DFT results

At the r2SCAN+rVV10, for the best-conducting or the mean polarisation level, Hg4O [Pmma] shows a lowest plasmon energy ħω_p (highest-conductivity or averaged polarization) of 0.60 eV.
According to r2SCAN, for the best-conducting or the mean polarisation, Li3BaHg2 [P6/mmm, no. 191] has a lowest plasmon energy ħω_p (highest-conductivity or averaged polarization) of 4.35 eV.
According to PBEsol, for the best-conducting or the mean polarisation, CaPt3P [P4/nmm] (wavelength: 800, thickness: 10) has a lowest plasmon energy ħω_p (highest-conductivity or averaged polarization) of 13.36 eV.
According to r2SCAN, for the best-conducting or the mean polarisation, Mg2PtSb [F-43m, no. 216] has a lowest plasmon energy ħω_p (highest-conductivity or averaged polarization) of 15.56 eV.
According to r2SCAN+rVV10, for the best-conducting or the mean polarisation, Sr2Ag2I [R-3m, no. 166] has a lowest plasmon energy ħω_p (highest-conductivity or averaged polarization) of 3.32 eV.
According to r2SCAN+rVV10, for the best-conducting or the mean polarisation, Li2ZnSi [P63/mmc, no. 194] has a lowest plasmon energy ħω_p (highest-conductivity or averaged polarization) of 0.91 eV.
At the r2SCAN, for the best-conducting or the mean polarisation level, Cu5Zn4Ga [P4/mmm, no. 123] shows a lowest plasmon energy ħω_p (highest-conductivity or averaged polarization) of 13.80 eV.
According to r2SCAN+rVV10, for the best-conducting or the mean polarisation, Ca2Ir2Ge [Immm] (remark: above a zero of ε1 at 1.29 eV that is too damped to count) has a lowest plasmon energy ħω_p (highest-conductivity or averaged polarization) of 12.08 eV.
According to r2SCAN, for the best-conducting or the mean polarisation, LaCo2B2 [I4/mmm, no. 139] (wavelength: 633, thickness: 10) has a lowest plasmon energy ħω_p (highest-conductivity or averaged polarization) of 13.95 eV.
At the r2SCAN, for the best-conducting or the mean polarisation level, LiSb2 [P4/mbm, no. 127] shows a lowest plasmon energy ħω_p (highest-conductivity or averaged polarization) of 4.54 eV.
According to PBEsol, for the best-conducting or the mean polarisation, Li3Cu2P2 [P-4m2, no. 115] (wavelength: 633, thickness: 10) has a lowest plasmon energy ħω_p (highest-conductivity or averaged polarization) of 1.73 eV.
According to PBEsol, for the best-conducting or the mean polarisation, Na2InSn [Pmmm, no. 47] (wavelength: 633, thickness: 10) has a lowest plasmon energy ħω_p (highest-conductivity or averaged polarization) of 10.61 eV.
At the r2SCAN, for the best-conducting or the mean polarisation level, Ca2Pt2Ge [C2/c, no. 15] shows a lowest plasmon energy ħω_p (highest-conductivity or averaged polarization) of 12.59 eV.
At the r2SCAN, for the best-conducting or the mean polarisation level, AgTeS [P213, no. 198] shows a lowest plasmon energy ħω_p (highest-conductivity or averaged polarization) of 17.64 eV.
At the r2SCAN, for the best-conducting or the mean polarisation level, LiZn2Ga [Fm-3m] (remark: above a zero of ε1 at 1.46 eV that is too damped to count) shows a lowest plasmon energy ħω_p (highest-conductivity or averaged polarization) of 13.02 eV.
At the r2SCAN, for the best-conducting or the mean polarisation level, YNiIn [P-62m, no. 189] (remark: above a zero of ε1 at 1.24 eV that is too damped to count) shows a lowest plasmon energy ħω_p (highest-conductivity or averaged polarization) of 13.79 eV.
At the PBEsol, for the best-conducting or the mean polarisation level, MgAlGe [P4/nmm, no. 129] (wavelength: 250, thickness: 10) (remark: above a zero of ε1 at 1.88 eV that is too damped to count) shows a lowest plasmon energy ħω_p (highest-conductivity or averaged polarization) of 14.47 eV.
At the r2SCAN, for the best-conducting or the mean polarisation level, CdMo6Se8 [R-3, no. 148] (remark: above a zero of ε1 at 0.40 eV that is too damped to count) shows a lowest plasmon energy ħω_p (highest-conductivity or averaged polarization) of 21.69 eV.
At the r2SCAN, for the best-conducting or the mean polarisation level, Sc2PdPt [P4/mmm] (remark: above a zero of ε1 at 2.63 eV that is too damped to count) shows a lowest plasmon energy ħω_p (highest-conductivity or averaged polarization) of 11.14 eV.
According to PBEsol, for the best-conducting or the mean polarisation, Ni2SiP [Pmn21, no. 31] (wavelength: 633, thickness: 10) (remark: above a zero of ε1 at 1.60 eV that is too damped to count) has a lowest plasmon energy ħω_p (highest-conductivity or averaged polarization) of 20.68 eV.
At the PBEsol, for the best-conducting or the mean polarisation level, SnNb2CCl2 [P-3m1, no. 164] (wavelength: 633, thickness: 10) shows a lowest plasmon energy ħω_p (highest-conductivity or averaged polarization) of 9.86 eV.
According to r2SCAN+rVV10, for the best-conducting or the mean polarisation, YGa2 [P6/mmm, no. 191] has a lowest plasmon energy ħω_p (highest-conductivity or averaged polarization) of 14.16 eV.
At the r2SCAN, for the best-conducting or the mean polarisation level, cubic Laves phase YRh2 shows a lowest plasmon energy ħω_p (highest-conductivity or averaged polarization) of 9.80 eV.
According to r2SCAN, for the best-conducting or the mean polarisation, SrRhSi [Pnma, no. 62] (remark: above a zero of ε1 at 0.82 eV that is too damped to count) has a lowest plasmon energy ħω_p (highest-conductivity or averaged polarization) of 14.56 eV.
According to PBEsol, for the best-conducting or the mean polarisation, BaAl2Si2 [I4/mmm, no. 139] (wavelength: 532, thickness: 10) has a lowest plasmon energy ħω_p (highest-conductivity or averaged polarization) of 12.34 eV.
At the r2SCAN, for the best-conducting or the mean polarisation level, KTaS2 [R-3m, no. 166] (wavelength: 633, thickness: 10) shows a lowest plasmon energy ħω_p (highest-conductivity or averaged polarization) of 12.81 eV.
At the r2SCAN, for the best-conducting or the mean polarisation level, Mg2PdSi [F-43m, no. 216] shows a lowest plasmon energy ħω_p (highest-conductivity or averaged polarization) of 14.81 eV.
According to r2SCAN, for the best-conducting or the mean polarisation, Li2Mg2Hg5Cd [P4/mmm] has a lowest plasmon energy ħω_p (highest-conductivity or averaged polarization) of 7.62 eV.
According to r2SCAN, for the best-conducting or the mean polarisation, BaNi2P4 [Immm] has a lowest plasmon energy ħω_p (highest-conductivity or averaged polarization) of 14.18 eV.
At the r2SCAN+rVV10, for the best-conducting or the mean polarisation level, LuHg2 [P6/mmm, no. 191] shows a lowest plasmon energy ħω_p (highest-conductivity or averaged polarization) of 11.15 eV.
According to r2SCAN, for the best-conducting or the mean polarisation, PtAuAl4 [R-3m] has a lowest plasmon energy ħω_p (highest-conductivity or averaged polarization) of 2.71 eV.
At the r2SCAN, for the best-conducting or the mean polarisation level, NiGaGe [F-43m, no. 216] shows a lowest plasmon energy ħω_p (highest-conductivity or averaged polarization) of 16.89 eV.